Crystal & Functional & Single-crystal elastic constant C33 [GPa] & Single-crystal elastic constant C44 [GPa] & Poisson's ratio from the Hill-averaged bulk and shear moduli & Longitudinal sound velocity v$_l$ (polycrystalline) [km s⁻¹] & Transverse wave speed c$_T$ in a polycrystalline solid [km s⁻¹] & Elastic Debye temperature θ$_D$ [K] \\
\hline
defect chalcopyrite cadmium gallium selenide & PBEsol & 53.90 & 30.15 & 0.265 & 3.456 & 1.953 & 220.5 \\